Computed values

We ran optB88-vdW//r2SCAN+rVV10 on the reaction HfCp(OMe)3 → C8H13HfO3* + H* (by C-H scission; HfCp(OMe)3 = (cyclopentadienyl)trimethoxohafnium) on bare Ru(0001) (1.01 nm² cell) (remark: not checked against measurements) and found that its reaction energy from the separated reactants to the adsorbed products is -2.36 eV.